Simulation summary

We ran r2SCAN on In3Ge2 [P2/m] and found that its net magnetic moment is 0.0 μB/atom.